DFT (r2SCAN) predicts that Be1 S4 Zn3 (No. 115) has a directional harmonic mean hole mass ⟨1/m_h*⟩⁻¹ of 0.448 m_e. vdW-DF2 predicts that Cl3 Hg1 I1 Pb2 (No. 8) has a directional harmonic mean hole mass ⟨1/m_h*⟩⁻¹ of 0.742 m_e. DFT (r2SCAN) gives Al4 Cu1 O8 Sc1 (No. 160) (remark: doubtful) a directional harmonic mean hole mass ⟨1/m_h*⟩⁻¹ of 6.048 m_e. DFT (PBEsol) predicts that Ba1 Li4 N2 (No. 141) has a directional harmonic mean hole mass ⟨1/m_h*⟩⁻¹ of 1.940 m_e, a VRH shear modulus G of 21.59 GPa, an isotropic Young's modulus in the Voigt–Reuss–Hill (VRH) scheme of 57.01 GPa, an elastic tensor component C11 of 118.6 GPa and an elastic tensor component C12 of 9.71 GPa. DFT (LDA) gives Al1 Na1 Se2 (No. 160) a directional harmonic mean hole mass ⟨1/m_h*⟩⁻¹ of 0.539 m_e. r2SCAN+rVV10 predicts that Br1 Cl1 O2 Pb2 Zn1 (No. 8) has a directional harmonic mean hole mass ⟨1/m_h*⟩⁻¹ of 0.933 m_e, a frequency of the highest optical mode at Γ in the computed cell of 569.0 1/cm and an enthalpy of mixing ΔH_mix from the C2/m end members Pb2ZnO2Br2 and Pb2ZnO2Cl2 of 2.241 meV/atom. DFT (r2SCAN) gives Al1 Ga2 In1 Sb4 (No. 121) a directional harmonic mean hole mass ⟨1/m_h*⟩⁻¹ of 0.085 m_e. HLE17 gives LuAlTa2O8 (P2/m) a directional harmonic mean hole mass ⟨1/m_h*⟩⁻¹ of 2.368 m_e.